According to PBEsol ΔSCF on r²SCAN geometries, Al incorporated on the Ga sublattice adjacent to a H interstitial defect in alpha-gallium nitride (charge +1, atom: N with 1 H at 1.01 Å, 1 Al at 1.90 Å and 2 Ga at 1.96 to 1.97 Å, 1.0 Å from the defect) (remark: such values missed their lab check) has a change in nitrogen 1s binding energy from its perfect-crystal value of 1.11 eV.